When a Vac$_\text{Al}$-Ge$_\text{Al}$ pair in α-Al$_2$O$_3$ (charge -1, spin 1/2, about C1 symmetry, nucleus: Al with 6 O at 1.83 to 1.96 Å, 1.87 Å from the atom with the most spin) is calculated with r2SCAN on HSE06 geometries (remark: the isotropic part lacks core polarization), the ²⁷Al isotropic hyperfine coupling constant is -22.7 MHz and the ²⁷Al anisotropic hyperfine constant b (A∥ = a + 2b) is 1.03 MHz.